DFT results

* C20H28Ag2N4O10S2 (space group P-1): r²SCAN+rVV10 C45 -1.9 GPa, C46 -0.2 GPa, C56 -0.8 GPa
* Ti2Fe3As2 (space group R3m): DFT (r2SCAN) C11 368 GPa, C12 129 GPa, C13 129 GPa, C33 347 GPa, C44 110 GPa, C14 6.0 GPa